* clean, fully strained Si₀.₇₅Ge₀.₂₅(001)-2×1, lattice-matched in plane to Si (strain −1.0%), reaction SiH2Cl2(g) → SiHCl2* + H* (dissociative adsorption) at the two atoms of one dimer (bare Ge and bare Ge), 2.36 nm² surface cell: HSE06-D3(BJ)//r²SCAN+rVV10 (remark: r2SCAN+rVV10 missed its lab check on barriers; one random arrangement of the alloy) Ea (relative to the adsorbed state) 0.67 eV, TS energy vs. separated reactants 0.05 eV, reverse barrier height Eb,rev 2.00 eV, overall activation energy, largest rise from any state to a later one 0.67 eV
* zinc-blende Si₀.₅Ge₀.₅, carbon interstitial defect (Cᵢ), chemically ordered alloy, total spin moment of 0 μ_B in the 0 charge state and 1 μ_B in the -1 charge state: DD-r²SCAN (remark: such values missed their lab check) emission FWHM at 0 K for electron capture in charge state 0 0.03 eV, photoluminescence linewidth at 0 K for recombination of a valence-band hole with the defect in charge state -1 0.12 eV
* OH-terminated amorphous TiO₂ (4.1 OH nm⁻²), reaction O-[C6H11]* + Ru(EtCp)2 → O-Ru(EtCp)* + [C6H11]EtCp (Ru(EtCp)2 = bis(ethylcyclopentadienyl)ruthenium) at a full inhibitor layer of 3-hexyne (bound by hexyne + H* → C6H11*; 2.7 per nm²), less one molecule per cell,, 1.46 nm² supercell: HSE06-D3(BJ)//r²SCAN+rVV10 (remark: not checked against measurements; one patch of a glass that a learned potential made) energy change of reaction from isolated reactants to adsorbed products 0.57 eV, reaction energy including product desorption, relative to the separated reactants 1.96 eV
* silicon (001) (clean, 2x1 reconstruction), band of the umbrella of CH3 bonded to Si (one mode per cell) at the reacting site after the step SiH3CH3(g) → SiH2CH3* + H* (at the two atoms of one dimer (bare Si and bare Si)), cell area 2.4 nm²: DFT (PBEsol) (remark: the product may have lower forms) harmonic wavenumber 1208 cm^-1